Computed values

Sr2AuAg3Al4 (No. 115), neutral Al antisite on the Ag site (5-fold site), 30-atom cell, μ_i = μ_i(pure element) / SevenNet-0 (machine-learned potential) / energy of formation -0.11 eV
Nb3VRu4 (No. 123), neutral vanadium vacancy, 32-atom cell, μ_i = μ_i(pure element) / r2SCAN+rVV10 / energy of formation 2.41 eV
YRhAu2 (No. 139), neutral native Rh interstitial, 36-atom cell, μ_i = μ_i(pure element) / r2SCAN+SOC (remark: doubtful: it includes the strain energy of another functional's geometry) / energy of formation 3.29 eV
Nb3WV2C6 (Pm), neutral Nb vacancy (site 3 of 3), 24-atom cell, from the pure elements / PBEsol / energy of formation 4.58 eV
β-LiSn (No. 141), neutral Sn vacancy (site 1 of 2), 24-atom host supercell, Li-rich regime / r2SCAN / energy of formation 0.36 eV
TaTi4C5 (No. 87), neutral Ti vacancy, 30-atom cell, μ_i = μ_i(pure element) / r2SCAN / energy of formation 8.26 eV
ordered Al0.5Ga0.5 (No. 166), neutral interstitial H atom, biaxially strained by -1.5% in the (0001) plane ({111} in cubic notation), cell of 32 atoms, aluminum-rich conditions / PBEsol (remark: doubtful) / energy of formation 0.71 eV
TaMoS3Se (No. 164), neutral S vacancy (site 1 of 3), 36-atom cell, μ_i = μ_i(pure element) / HSE06 (remark: doubtful: it includes the strain energy of another functional's geometry) / energy of formation 3.39 eV
Na2Nb2Se3S (No. 156), neutral interstitial H atom, 32-atom cell, μ_i = μ_i(pure element) / r2SCAN+rVV10 / energy of formation 0.72 eV
Fe4Pt5Ni4 (P-1), neutral Fe-on-Pt antisite (next to 4 Fe and 8 Pt), 26-atom cell, from the pure elements / HSE06 (remark: doubtful: it includes the strain energy of another functional's geometry) / energy of formation 0.03 eV
Hf3Ti2Se9Te (No. 156), neutral Te antisite on the Ti site (next to 6 Se), 45-atom cell, μ_i = μ_i(pure element) / rVV10 / energy of formation 3.38 eV
Y2ZrP3 (No. 139), neutral native Zr interstitial, 30-atom cell, μ_i = μ_i(pure element) / r2SCAN / energy of formation 3.56 eV
Rh3Pt5 (No. 5), neutral Rh antisite on the Pt site (next to 4 Pt and 8 Rh), 32-atom host supercell, Pt-rich regime / PET-OMAD-S (machine-learned potential) / energy of formation 0.05 eV
Ca2Pt3InGa4 (No. 115), neutral Ga vacancy (site 3 of 3), 30-atom cell, μ_i = μ_i(pure element) / PET-OMat-S (machine-learned potential) / energy of formation 0.42 eV
Sr2ScTiO6 (No. 12), neutral native O interstitial, 30-atom cell, μ_i = μ_i(pure element) / WC (remark: doubtful: it includes the strain energy of another functional's geometry) / energy of formation 0.39 eV
Ga2Al2P3Sb (No. 38), neutral P vacancy (site 2 of 2), 32-atom cell, μ_i = μ_i(pure element) / PET-OMat-S (machine-learned potential) / energy of formation 3.47 eV